Calculated properties

Compound, Case, Method, Remark, Result
otherwise H-covered Ge(110), "band of the symmetric P-H stretch of PH2 bonded to Ge (one mode per cell) at the reacting site after the step PH3(g) → PH2* + H* (at two bonded surface atoms (bare Ge and bare Ge)), 1.4 nm² cell", r2SCAN+rVV10, the product may have lower forms, bond length averaged over the stretching bonds 1.421 Å; Cartesian spring constant between the bonded atoms along the internuclear axis 19.7 eV/Å²
electron-induced dipolar dissociation of gaseous SnH₃(NH₂) into H⁻ and SnH₂(NH₂)⁺, -, CCSD(T)//ωB97X-D3(BJ), not checked against measurements, thermochemical onset at 0 K 9.30 eV